DFT results

r²SCAN run on Ba1 Co1 O8 V2 [P-3, trigonal], (10-10) face, 4.5-Å-thick slab finished: VBM depth below vacuum = 7.57 eV
r²SCAN run on Br1 H1 K2 O1 [P2₁/m, monoclinic], (010) face, 6.3-Å-thick slab finished: VBM depth below vacuum = 4.73 eV
r²SCAN+D4 run on Br1 F3 Rb1 Sb1 [P-1, triclinic], (010) face, 13.6-Å-thick slab finished: VBM depth below vacuum = 6.18 eV
r²SCAN run on Bi2 S2 Se1, 2D sheet finished: VBM depth below vacuum = 6.64 eV
HSE12s run on alpha-Mg₂C₃, (100) face, 13.2-Å-thick slab finished: VBM depth below vacuum = 5.15 eV
PBEsol+SOC run on Cr1 O6 Os1 Tl1 [P312, trigonal], (11-20) face, 5.1-Å-thick slab finished: VBM depth below vacuum = 6.14 eV
rVV10 run on As1 Ga1 Na1 [C2/m, monoclinic], (001) face, 21.3-Å-thick slab finished: VBM depth below vacuum = 3.11 eV
r²SCAN run on Be1 Te3 Zn2 [Imm2, orthorhombic], (100) face, 8.4-Å-thick slab finished: VBM depth below vacuum = 5.50 eV
HSE run on As2 Cs1 Na1 Pt1 [Cmcm, orthorhombic], (100) face, 13.6-Å-thick slab finished: VBM depth below vacuum = 3.25 eV
r²SCAN run on TlCdBr3 [Pnma], (001) surface, 7.6 Å film finished: VBM depth below vacuum = 6.70 eV
GGA-PBEsol run on Pt1 Te1, (101) slab, t ≈ 14 Å, outermost Te atoms replaced with S finished: VBM depth below vacuum = 5.33 eV
GGA-PBEsol run on Lu1 O4 Y1 [Cm, monoclinic], (010) face, 9.1-Å-thick slab finished: VBM depth below vacuum = 4.07 eV
r²SCAN+rVV10 run on I2 O1 Ta1 [C2/m, monoclinic], 2D sheet, 2-layer-thick film finished: VBM depth below vacuum = 5.25 eV
BEEF-vdW run on Cu1 K2 Nb1 Se4 [Fddd, orthorhombic], (010) face, 10.0-Å-thick slab finished: VBM depth below vacuum = 4.85 eV
HSE run on Cs1 Mo3 S3 [P6₃/m, hexagonal], (0001) face, 8.8-Å-thick slab finished: VBM depth below vacuum = 4.14 eV
HISS+SOC run on Mo1 N3 Y1 [C2/c, monoclinic], (001) face, 8.6-Å-thick slab finished: VBM depth below vacuum = 6.65 eV
GAM run on ordered In₀.₅Ga₀.₅F₃ [R-3, rhombohedral], (11-20) face, 5.2-Å-thick slab finished: VBM depth below vacuum = 9.68 eV
r²SCAN run on Br6 Cd1 V2, Ti substitutional on vanadium in a sheet, 1-in-10 replacement finished: VBM depth below vacuum = 4.68 eV
HLE17 run on As4 Ga4 Hg1 S1 [R3m, rhombohedral], (11-20) face, 6.0-Å-thick slab finished: VBM depth below vacuum = 6.46 eV
HISS+SOC run on Hf2 Pt3 S7 Se3, neutral vacant Se site (site 1 of 3) in a sheet, supercell of 30 atoms (remark: doubtful) finished: VBM depth below vacuum = 6.05 eV
r²SCAN run on orthorhombic BeSiN₂, (010) face, 14.4-Å-thick slab finished: VBM depth below vacuum = 6.59 eV
GGA-PBEsol run on HgZnSe2 [Pna21], (100) surface, 14.3 Å film finished: VBM depth below vacuum = 5.46 eV
HSE06+D3(BJ) run on Cd1 I1 Sb1 [P2₁/m, monoclinic], 2D sheet, 2-layer-thick film finished: VBM depth below vacuum = 5.59 eV
HSE run on Cu1 Sb1 Sr1 [P6₃/mmc, hexagonal], (11-20) face, 4.5-Å-thick slab finished: VBM depth below vacuum = 4.24 eV